Calculated properties

Compound & System & Theory & Remark & Reaction energy per molecule (from the uncoated surface and the gas, negative if favourable) [eV] \\
\hline
unmodified copper (100) & ordered monolayer of the thiol C6H6S (R-SH → RS* + ½ H2, R = phenyl), 4.51 molecules/nm², 2 per cell & r2SCAN+rVV10 on rev-vdW-DF2 geometries & not checked against measurements; without the metal adatoms that real thiolates bind & -2.07 \\
clean α-Al$_{2}$O$_{3}$(0001) surface & ordered monolayer of the phosphonic acid C12H24F3O3P (R-PO(OH)2 → RPO3H* + H*, R = 12,12,12-trifluorododecyl, H* on a surface anion), 3.83 molecules/nm², 3 per cell & optB88-vdW on rev-vdW-DF2 geometries & not checked against measurements; includes a rearrangement of the surface & -5.00 \\